DFT results

crystal  space group  system  functional  remark  result  lab value
perovskite rubidium manganese fluoride  -  -  PBE  not the ground state  Poisson's ratio (Voigt–Reuss–Hill average) 0.303; polycrystalline longitudinal sound velocity 4.870 km/s; transverse elastic wave velocity in the polycrystal 2.589 km/s; elastic Debye temperature θD 342.5 K  Poisson's ratio 0.283 (perovskite (cubic), 295 K, Hill average from single-crystal constants, ultrasonic pulse), longitudinal speed of sound 5.115 km/s (cubic perovskite, 300 K, isotropic Hill average of measured single-crystal elastic constants, ultrasonic pulse), transverse speed of sound 2.811 km/s (perovskite, 300 K, Hill average of measured single-crystal constants, ultrasonic pulse), Debye temperature 376.6 K (perovskite (cubic), 295 K, from elastic constants, from room-temperature elastic constants, Hill average)
Ga5AlP6  Cm, No. 8  under biaxial strain of +3% in the (001) plane  PBEsol  -  mh* (harmonic average over directions) 0.275 m_0; strain energy per atom 16.84 meV atom⁻¹; average in-plane stress (tensile positive) 4.406 GPa  -
Ba2SrZr3O9  Cmmm, No. 65  -  TPSS  doubtful: it includes the strain energy of another functional's geometry  ΔHf -3.36 eV per atom  -
Al4NbRu5  P4/m, No. 83  shear strain of +1.5% between the [110] and [001] directions  PBEsol  -  average nearest-neighbor distance ⟨dNN⟩ 2.582 Å; minimum distance from Al to its nearest neighbors 2.570 Å; distance from Al to its farthest first-shell neighbor 2.633 Å  -